First-principles data

r²SCAN-D4/SMD//B3LYP-D4 predicts that the Si–H bond-breaking reaction of the model silicon cluster SiH(SiH<sub>3</sub>)<sub>2</sub>-H with OH⁻ in water (no further explicit waters, etchant at 1 mol/L, associative path) (remark: this method missed its lab check; the change with temperature is unreliable; with so few waters the separated reactants lie too high, so the etchant seems too reactive) has a log10 of the Eyring rate per bond in s⁻¹ (80 °C, 1 mol/L of etchant) of 7.1.
r2SCAN predicts that wz-AlN with a cation-site Lu concentration of 16.7% (stress-free, one quasi-random Al40Lu8N48 cell, lowest unconstrained path found for polarization reversal in 48 formula units) (remark: not checked against measurements) has a switching barrier of 73.6 meV per formula unit.